1. interstitial H near the interface of monoclinic HfO2(001) on amorphous SiO2, 4.4 Å into the amorphous SiO2 from interface 2, bonded to 1 O at charge +1, bonded to 1 Si at charge -1: HISS (remark: one site in one model; a metastable level in HSE06; its depth differs with its charge; the same calculation in HSE06 missed its lab check) thermodynamic transition level ε(+1/0) referenced to the valence band maximum of monoclinic HfO2 5.24 eV